Computed values

Task: estimate the r2SCAN+D3(BJ)-ATM result for S substituting for O (next to 2 Ir) in Ca2Ir2O7 [I41/amd] (1 in 28).
Answer: DOS near E_F (about ±0.4 eV) 0.643 states/eV per atom

Q: What does r2SCAN+D3(BJ) give for a neutral Cl vacancy (site 2 of 3) in Ru2Cl5I [Amm2] (32-atom cell, from the pure elements)?
A: The ΔE_f is 2.78 eV.

Task: estimate the HSE06 result for tetragonal CoFe2B2 [P4/mbm] (remark: doubtful: it includes the strain energy of another functional's geometry).
Answer: formation energy per atom -0.16 eV per atom

As measured, Ag2S (P21/c) has an electron affinity of 3.66 eV.
Task: estimate the PBEsol result for the (001) facet of orthorhombic silver sulfide (Ag2S) [P2_12_12_1] (3.5 Å thick film).
Answer: E_vac − E_CBM 4.03 eV

Q: What does PBEsol give for tetragonal Co2RuGeSi2 [P4mm]?
A: The elastic tensor component C13 is 188.2 GPa, the elastic tensor component C33 is 197.5 GPa, the elastic tensor component C44 is 64.35 GPa, the maximum local spin moment is 0.530 μB, the polycrystalline Poisson's ratio ν (Hill average) is 0.388 and the polycrystalline longitudinal elastic wave velocity v_l is 5.748 km/s.

Task: estimate the r2SCAN result for tetragonal SnIn2Ag12Au [P4mm].
Answer: DOS near E_F (about ±0.4 eV) 0.281 states/eV per atom

Task: estimate the r2SCAN result for a neutral Sc vacancy defect (VSc) in trigonal NbSc2Ba3O9 [P-3m1] (30 atoms/cell).
Answer: avg. 1NN radial relaxation around the defect (+ outward, − inward) 0.123 Å and largest displacement of a host atom 0.209 Å

Q: What does PET-MAD-S 1.6 (machine-learned potential) give for tetragonal PbCs2F2Cl2 [I4/mmm] (remark: without LO-TO splitting)?
A: The highest Γ-point phonon frequency is 192 1/cm.

Q: What does r2SCAN give for a neutral He interstitial in K2AgCuF6 [I4/mmm] (30-atom cell, from the pure elements)?
A: The ΔE_f is 0.66 eV.

Q: What does mTASK give for rhombohedral Ag3O2 [R-3m]?
A: The DOS near E_F (about ±0.4 eV) is 0.518 states/eV per atom.

Task: estimate the r2SCAN result for Fe substituting for Mn in MnGaGe [P4/nmm] (1 in 8).
Answer: unit-cell edge length a 4.013 Å, cell length c 5.892 Å, average of the 12 shortest interatomic distances from the doping site 2.679 Å and volumetric strain based on volume per atom -1.165 %

Q: What does r2SCAN+rVV10 give for Ni substituting for Au (14-fold site) in Ca4Au3Sb [I4/mmm] (1 in 12)?
A: The DOS near E_F (about ±0.4 eV) is 0.473 states/eV per atom, the spin polarization near the Fermi level is -9.79 % and the maximum local spin moment is 0.614 μB.